First-principles data

At the transition-state theory on HSE06-D3(BJ)//r2SCAN+rVV10 level, the reaction Mo(PhEt)(PhEt·H)* + H2 → MoH(PhEt)* + PhEt·H2 on amorphous SiO2 with 4.1 OH per nm², carrying the product of O-H* + Mo(PhEt)2 → O-Mo(PhEt)(PhEt·H)* (1.45 nm² supercell, gas pressure 10 Pa) (remark: not checked against measurements; one patch of a glass that a learned potential made; the precursor's own reaction is doubtful; the slab has a lower form; with estimated vibrations) shows an Ea for desorption of the gaseous product (Arrhenius, 250 °C) of 1.15 eV and a log10 k in s⁻¹ for the product desorption step at 250 °C of 7.3.

According to transition-state theory on rev-vdW-DF2//r2SCAN+rVV10, the reaction NH2* + CF3COOH → O2CCF3* + NH3 on NH2/NH-terminated amorphous Si3N4 (4.3 NH2/nm², 4.3 NH/nm²) (1.16 nm² supercell, gas pressure 10 Pa) (remark: not checked against measurements; its edge-sharing tetrahedra may be unusually reactive; one patch of a glass that a learned potential made; the slab has a lower form) has an Ea for desorption of the gaseous product (Arrhenius, 250 °C) of 0.36 eV and a log10 k in s⁻¹ for the product desorption step at 250 °C of 11.6.